Calculated properties

Calculations on gaseous MgCp(CF3)⁺ (doublet, cation of: (cyclopentadienyl)(trifluoromethyl)magnesium) with ωB97X-D3(BJ) yield a zero-point vibrational energy (ZPVE) of 2.564 eV.

Calculations on gaseous SbMe2(NHtBu)⁻ (doublet, anion of: (tert-butylamido)dimethylantimony) with ωB97X-D3(BJ) (remark: the ion is at best metastable) yield a zero-point vibrational energy (ZPVE) of 5.653 eV.

Calculations on gaseous SbCl3(NMe3) (name: trichloro(trimethylamine)antimony) with ωB97X-D3(BJ) yield a zero-point vibrational energy (ZPVE) of 3.461 eV.

Calculations on gaseous MoO2H(iPr-amd)⁺ (doublet, rearranged, cation of: (N,N'-diisopropylacetamidinato)hydridodioxomolybdenum) with ωB97X-D3(BJ) yield a zero-point vibrational energy (ZPVE) of 7.169 eV.

Calculations on gaseous Sn(hmds)(OH)⁻ (doublet, anion of: (bis(trimethylsilyl)amido)(hydroxo)tin) with ωB97X-D3(BJ) yield a zero-point vibrational energy (ZPVE) of 6.563 eV.

Calculations on gaseous SeH(NiPr2) (name: (diisopropylamido)hydridoselenium) with ωB97X-D3(BJ) yield a zero-point vibrational energy (ZPVE) of 5.558 eV.

Calculations on gaseous AsCl2(OiPr)⁻ (doublet, anion of: dichloro(isopropoxy)arsine) with ωB97X-D3(BJ) yield a zero-point vibrational energy (ZPVE) of 2.724 eV.

With ωB97X-D3(BJ), we obtain for gaseous BMe2(hfac) (name: (hexafluoroacetylacetonato)dimethylborane) a zero-point vibrational energy (ZPVE) of 4.025 eV.

With ωB97X-D3(BJ), we obtain for gaseous ZrCl3(NiPr2)⁻ (doublet, anion of: trichloro(diisopropylamido)zirconium) a zero-point vibrational energy (ZPVE) of 5.385 eV.

Calculations on gaseous TaCl4(Me-amd) (name: tetrachloro(N,N'-dimethylacetamidinato)tantalum) with ωB97X-D3(BJ) yield a zero-point vibrational energy (ZPVE) of 3.749 eV.